Computed values

## C$_{4}$Ca$_{3}$CdO$_{12}$ (P$\bar{1}$)
MACE-MPA-0 (machine-learned potential) results
bulk modulus K: 75 GPa

## GaInN$_{6}$Sc$_{3}$Y (Cm)
PET-OMAD-S (machine-learned potential) results
bulk modulus K: 177 GPa

## Hf$_{2}$NiPtSn$_{2}$ (R3m)
PBEsol results
bulk modulus K: 147 GPa

## TiMoN2 (P-3m1)
PBEsol results
bulk modulus K: 335 GPa

## Al6As2PSb3 (Cm)
PBEsol results
bulk modulus K: 62 GPa

## In2Al3As5 (R3m)
PET-OMAD-S (machine-learned potential) results
bulk modulus K: 61 GPa

## C$_{5}$Hf$_{4}$Ti (R$\bar{3}$m)
SevenNet-l3i5 (machine-learned potential) results
bulk modulus K: 242 GPa

## MgO$_{4}$Zn$_{3}$ (Pm$\bar{3}$m)
PBE results
bulk modulus K: 163 GPa

## InN$_{2}$Sc (P4/mmm)
LDA results
bulk modulus K: 199 GPa

## AlW2Mo3 (Pm)
SevenNet-0 (machine-learned potential) results
bulk modulus K: 248 GPa

## AlN (Fm-3m)
PBE results
bulk modulus K: 251 GPa
expt.: bulk modulus = 221 GPa (rock-salt, high-pressure phase, zero-pressure value, energy-dispersive XRD)

## Zr2GeSi3O12 (P2)
PBEsol results
bulk modulus K: 43 GPa